{"compound": "CdHgSSe", "space_group": "R3m", "system": "ε_[0001] = +0.8%, uniaxial", "method": "Stillinger-Weber (force field)", "lowest optical phonon frequency at Γ (imaginary shown as negative) [cm^-1]": 64.63}
{"compound": "AlInO8V2", "space_group": "P-3m1", "method": "PBE+U", "a [Å]": 5.600, "lattice constant c [Å]": 5.741}
{"compound": "Ga4Se3S", "space_group": "P3m1", "method": "MACE-MPA-0+D3(BJ) (machine-learned potential)", "G_VRH [GPa]": 21.99, "E_Hill [GPa]": 55.15, "elastic stiffness constant C11 [GPa]": 96.79, "elastic stiffness constant C12 [GPa]": 29.95, "elastic stiffness constant C13 [GPa]": 12.81, "elastic stiffness constant C33 [GPa]": 52.68}
{"compound": "CGe3Si4", "space_group": "Amm2", "system": "ε_[010] = +1.6%, uniaxial", "method": "PBE+D3(BJ)", "strain energy [meV atom⁻¹]": 2.442, "uniaxial tensile stress (negative in compression) [GPa]": 2.556}
{"compound": "BGaP2", "space_group": "P-6m2", "method": "LDA", "bulk modulus B_0 [GPa]": 58}
{"compound": "CaSr", "space_group": "P4/mmm", "method": "PBE", "mean atomic volume [Å3/atom]": 48.3}
{"compound": "O6Pb2SnTi", "space_group": "Pmm2", "method": "PBE", "lowest optical phonon frequency at Γ (imaginary shown as negative) [cm^-1]": 46.83}
{"compound": "TiCoCu2", "space_group": "P4mm", "method": "PBE", "formation energy per atom [eV atom⁻¹]": -0.10}
{"compound": "CoNbRu", "space_group": "Imma", "system": "+2% equibiaxial strain in (100)", "method": "PBE", "near-Fermi-level density of states (DOS, window half-width ≈ 0.2 eV) [states/eV per atom]": 1.418}
{"compound": "NbO6Rb2Sb", "space_group": "Fm-3m", "method": "PET-OMAD-S (machine-learned potential)", "bulk modulus B_0 [GPa]": 167}
{"compound": "CaHf2O6Sr", "space_group": "P4/mmm", "method": "MACE-MPA-0 (machine-learned potential)", "bulk modulus B_0 [GPa]": 167}
{"compound": "GeHf3O8", "space_group": "P-43m", "method": "rSCAN", "calculated E_g^dir [eV]": 4.838}